Simulation summary

Crystal  Symmetry  Case  experiment  Method  Magnetic moment [μB/atom]
Ru2Pu  Fd-3m, #227  -  -  SOGGA  1.34
Au7Mn  Fm-3m, #225  keeping the MnRh7 lattice  -  PBEsol  0.00
L10 NiFe  P4/mmm, #123  under uniaxial strain of +2.4% in the [001] direction  unstrained Fe0.5Ni0.5 (alloy, Fm-3m): saturation moment per atom = 1.56 μB (single crystal, 300 K, disordered, volume magnetization)  WC  1.55
Au2V  Cmcm, #63  -  -  HSE06  0.00